r2SCAN+rVV10 predicts that the reaction Si-CH3 + H2O → Si-OH + CH4 of one molecule with one Si-CH3 bond in low-k organosilicate glass (SiCOH) with a 1:3 CH3:Si ratio (Si30C10O55H30 supercell) (at one 1.83 Å bond picked for a low product, with the attacked Si bonded to 3 O and 1 C, and the leaving C to 3 H and 1 Si at angles of 109°, 112° and 113° to the bond, in the product) (remark: the glass is a bond-switching model) has a r(Si_attacked–O_molecule) of 1.61 Å.